{"compound": "Sc6Ni5Ru(100)", "space_group": "Cmmm", "method": "r2SCAN meta-GGA", "adsorption energy of whole H2S in r2SCAN [eV]": -0.78}
{"compound": "Ce4Pd3Bi8(001)", "space_group": "P-4m2", "method": "r2SCAN meta-GGA", "adsorption energy of whole H2S in r2SCAN [eV]": -0.54}
{"compound": "Fe3Pt13", "space_group": "Amm2", "system": "(010) surface", "method": "r2SCAN meta-GGA", "adsorption energy of whole H2S in r2SCAN [eV]": -0.58}
{"compound": "Pd4Au3Zn(100)", "space_group": "I4/mmm", "method": "r2SCAN meta-GGA", "adsorption energy of whole H2S in r2SCAN [eV]": -0.83}
{"compound": "FePd6Au", "space_group": "Fm-3m", "system": "(111) surface", "method": "r2SCAN meta-GGA", "adsorption energy of whole H2S in r2SCAN [eV]": -0.78}
{"compound": "NiPdSi2(120)", "space_group": "Pmc2_1", "method": "r2SCAN meta-GGA", "adsorption energy of whole H2S in r2SCAN [eV]": -0.51}
{"compound": "L12 FePt3(111)", "method": "r2SCAN meta-GGA", "adsorption energy of whole H2S in r2SCAN [eV]": -0.77}
{"compound": "Pd2In2Ga(01-11)", "space_group": "P-3m1", "method": "r2SCAN meta-GGA", "adsorption energy of whole H2S in r2SCAN [eV]": -0.34}
{"compound": "NiPt3Si4(012)", "space_group": "P2_1/m", "method": "r2SCAN meta-GGA", "adsorption energy of whole H2S in r2SCAN [eV]": -0.49}
{"compound": "Mg2Ni3Si(01-12)", "space_group": "R-3m", "method": "r2SCAN meta-GGA", "adsorption energy of whole H2S in r2SCAN [eV]": -0.91}
{"compound": "ScPd5Ge", "space_group": "P4/mmm", "system": "(112) surface", "method": "r2SCAN meta-GGA", "adsorption energy of whole H2S in r2SCAN [eV]": -0.76}
{"compound": "NdNi3Ga2(10-10)", "space_group": "P-62m", "method": "r2SCAN meta-GGA", "adsorption energy of whole H2S in r2SCAN [eV]": -0.72}